First-principles data

Q: What does HISS give for a (1 0 0)-oriented Cu1 S1 Sc1 Se1 surface (space group C2/m, monoclinic) (slab thickness = 6.2 Å)?
A: The calculated direct gap Eg,dir is 2.140 eV.

Task: estimate the HSE06 result for In substituting for Cd (site 5 of 5) in Cd5ZnSe5Te (space group Pmm2) (1 in 10) (remark: doubtful: a missing or small moment may come from starting with too little spin, or none).
Answer: total magnetization of the cell 0.000 Bohr magnetons and maximum local spin moment 0.000 Bohr magnetons

Task: estimate the LDA result for Ti_V in CaVO2 (calcium vanadium oxide) (space group C2/m, monoclinic) (1/8 substitution) (remark: doubtful: the moment doesn't fit the electron count, so bands are partly filled on this k-mesh).
Answer: total magnetization of the cell 1.806 Bohr magnetons and maximum local spin moment 2.064 Bohr magnetons

Q: What does r2SCAN give for Hf_Pd^0 (12-fold site) in Hf-Pd compound Hf3Pd4 (space group R-3, rhombohedral) (supercell of 28 atoms)?
A: The average displacement of first-nearest-neighbor atoms away from the defect site is 0.043 Å and the largest host-atom relaxation distance is 0.294 Å.

Task: estimate the HSE06+D3(BJ) result for ZrI3 (zirconium iodide) (space group P-31m, trigonal).
Answer: calculated maximum bandgap in the neighbourhood of the Fermi energy 0.476 eV and calculated occupied-unoccupied gap 0.000 eV

Task: estimate the PET-OMat-S (machine-learned potential) result for the (101) surface of Fe3GaAl2 (space group P4/mmm) (10.8 Å film).
Answer: surface energy γ 1.85 J/m²

Task: estimate the HISS+SOC result for a (100) film of Sr-Au-Al compound SrAu2Al2 (slab thickness of about 9 Å, indexed in the ordered cell, Al atoms nearest the surface replaced with In).
Answer: workfunction 4.03 eV

Task: estimate the vdW-DF3-opt1 result for the (11-20) surface of SrZn2In (space group R3m) (4.4 Å film).
Answer: electronic DOS in a window of about ±0.2 eV centered on the Fermi energy 0.951 states/eV per atom